Computed values

RPBE at r2SCAN's lattice run on diamond cubic silicon, Te_{Si}–Cᵢ, q = +2, point group C1 finished: bond length C-Si (the shortest at the defect, 64-site cell, one k-point) = 1.804 Å